Simulation summary

DFT (r2SCAN) run on amorphous In-Ga-Zn oxide (In:Ga:Zn = 5:1:6), Zn atom (bonded to 5 O; 2.52 Å from the defect) at interstitial H (charge -1; as a hydroxyl; nearest metals Zn at 2.4 Å, Zn at 2.5 Å, In at 2.6 Å, In at 2.6 Å and In at 3.1 Å) (remark: not checked against measurements; a learned potential made the glass; it may ionize in a larger cell; metals trap two of the electrons, and in HSE06 such forms are almost never as stable as charge +1; includes a lasting rearrangement of the glass; without the cell's charged background, about 0.2 eV higher per unit of positive charge; with the core hole its sign may differ) finished: initial-state Zn 1s binding-energy shift (relative to its element's mean in the defect-free film) = -0.22 eV, initial-state Zn 1s binding-energy shift (relative to the same atom without the defect) = 0.05 eV
r2SCAN with semicore states run on amorphous phase of In-Ga-Zn-O with 2:1:1 cation stoichiometry, O atom (bonded to 1 In, 1 Ga and 1 Zn at 1.82 to 2.09 Å), pristine, quenched model 1 (remark: such values missed their lab check; a learned potential made the glass) finished: quadrupole coupling C_Q of ¹⁷O = 5.57 MHz
r2SCAN+rVV10 run on Ti-site-substituted CaTiO3 in the perovskite structure (1 Ge per 8 f.u.), sp. gr. P-1, zero applied stress, pseudo-cubic basis with c ≥ b ≥ a (remark: not checked against measurements) finished: lattice constant a = 3.792 Å, lattice constant b = 3.801 Å, lattice constant c = 3.802 Å, volume per formula unit = 54.79 Å³, mean bond angle at the anions that join octahedra = 154.9 degrees, largest deviation of a cell angle from 90° = 0.8 degrees
RPBE//rev-vdW-DF2 run on reaction Sc(cyclo[CCHCHCHCH])(Cp)* → Sc(Cp)* + cyclo[CCHCHCHCH]* on Al/Sc-terminated Al3Sc(111) (remark: DFT didn't follow the whole path) finished: activation barrier from the adsorbed reactant = 0.98 eV
r2SCAN + Landauer transport run on asymmetric 53° grain boundary (12 -10 -2 3)/(-4 -6 10 13) in hcp Ru (remark: this method missed its lab check) finished: specific resistance = 0.787 fΩ m², mean electron reflection probability (incident from the (12 -10 -2 3) grain) = 51.9 %, mean electron reflection probability (incident from the (-4 -6 10 13) grain) = 59.1 %, Landauer conductance per area = 0.7053 ×10¹⁵ S/m²
optB88-vdW//rev-vdW-DF2 run on atomic Al adsorbed on Mo(321) (remark: the same calculation in rev-vdW-DF2 missed its lab check) finished: formation energy (against Al(s)) = -1.30 eV
RPBE run on Ag(111)-supported Mo2 cluster, lowest-energy geometry found, no chemical reaction with the support (remark: the same calculation in r2SCAN+rVV10 missed its lab check) finished: binding energy per atom against isolated adatoms (positive if bound) = 1.44 eV, energy to detach one atom as an isolated adatom = 2.88 eV, energy per atom relative to the bulk metal = 2.77 eV, binding energy per atom against free atoms (positive if bound) = 2.88 eV
RPBE//rev-vdW-DF2 run on fragmentation of surface-bound CH3NCH into surface-bound CH3N and CH on the silicon-terminated (10-11) face of MoSi2 in its hexagonal form (remark: not checked against measurements) finished: reaction energy (each species adsorbed separately) = -0.37 eV